Relaxed structures from a DFT study of the gas-phase ligand exchange Co(tmeda)Cl2 + AlI3 → Co(tmeda)ClI + AlClI2; tmeda: tetramethylethylenediamine

They can include metastable forms and fragments. Learned potentials proposed many of the starting structures.

The products' complex (1 Al, 6 C, 2 Cl, 1 Co, 16 H, 3 I and 2 N atoms, quartet), relaxed in ωB97X-D3(BJ):
31
pbc="F F F"
Co -1.237 0.129 0.185
C 1.101 0.383 2.206
H 0.387 0.582 3.013
H 1.186 -0.705 2.087
H 2.085 0.801 2.486
N 0.62 0.999 0.952
C 0.367 2.434 1.197
H 1.264 2.909 1.633
H -0.48 2.544 1.888
H 0.096 2.935 0.261
C 1.645 0.835 -0.104
H 2.364 1.672 -0.076
H 2.216 -0.079 0.106
C 1.001 0.743 -1.475
H 1.777 0.585 -2.248
H 0.467 1.675 -1.712
N 0.007 -0.347 -1.505
C 0.641 -1.668 -1.328
H 1.453 -1.814 -2.063
H -0.115 -2.449 -1.467
H 1.043 -1.785 -0.314
C -0.711 -0.327 -2.793
H -1.509 -1.08 -2.775
H -0.017 -0.552 -3.623
H -1.167 0.658 -2.942
Cl -2.603 -1.921 -0.273
Cl -2.173 -0.178 2.459
Al -2.429 -2.275 1.878
I -0.255 -3.428 2.239
I -4.399 -3.33 2.873
I -2.624 2.053 -0.763

The products' complex (1 Al, 6 C, 2 Cl, 1 Co, 16 H, 3 I and 2 N atoms, quartet), relaxed in ωB97X-D3(BJ):
31
pbc="F F F"
Co -0.889 -0.844 0.106
C -0.44 0.104 -2.841
H -1.191 -0.641 -3.138
H -0.953 1.041 -2.593
H 0.243 0.283 -3.69
N 0.306 -0.396 -1.673
C 1.065 -1.592 -2.092
H 1.795 -1.322 -2.877
H 0.364 -2.343 -2.476
H 1.582 -2.049 -1.242
C 1.209 0.652 -1.157
H 2.039 0.839 -1.864
H 0.629 1.584 -1.078
C 1.766 0.268 0.205
H 2.482 1.034 0.553
H 2.319 -0.678 0.129
N 0.686 0.085 1.203
C 0.277 1.388 1.763
H 1.126 1.869 2.281
H -0.542 1.239 2.476
H -0.086 2.053 0.97
C 1.158 -0.794 2.291
H 0.374 -0.877 3.052
H 2.072 -0.38 2.754
H 1.36 -1.797 1.891
Cl -0.805 -3.053 0.101
Cl -2.489 0.872 -0.462
Al -3.675 0.915 1.431
I -2.561 -1.051 2.524
I -3.182 3.064 2.559
I -6.041 0.527 0.891
